Calculated properties

- BiInGe₂Te₆ (R3): r2SCAN+rVV10 net magnetization 0.0 μB/atom
- Mg3PN (R-3c): r²SCAN net magnetization 0.0 μB/atom